DFT results

Calculations on AlV(BO3)2 in R-3 with PBE yield a density of 3.75 g/cm³, an energy above competing phases of 41 meV/atom and a cohesive energy of 6.49 eV/atom.